Computed values

DFT-HSE06 run on SrCaAu2 [Amm2] (remark: doubtful: it includes the strain energy of another functional's geometry) finished: formation energy from the elements = -0.7 eV/atom
r2SCAN+SOC run on Ag2CdZn3Al2S8 [P1] (remark: doubtful: it includes the strain energy of another functional's geometry) finished: formation energy from the elements = -0.9 eV/atom
SevenNet-l3i5 (machine-learned potential) run on In1 Li5 O4 [P2/m] finished: formation energy from the elements = -1.8 eV/atom
DFT-PBEsol run on Al2 Ca3 S6 [R3] finished: formation energy from the elements = -1.5 eV/atom
DFT-HSE06 run on Ca1 S2 [C2/c] finished: formation energy from the elements = -1.5 eV/atom
SevenNet-0 (machine-learned potential) run on Al2 S1 Se2 [Cm] finished: formation energy from the elements = -0.9 eV/atom
DFT-PBEsol run on Ge2 S3 Sn1 Te1 [Cm] finished: formation energy from the elements = -0.2 eV/atom
r2SCAN+SOC run on ZrVSn [I4/mmm] finished: formation energy from the elements = -0.3 eV/atom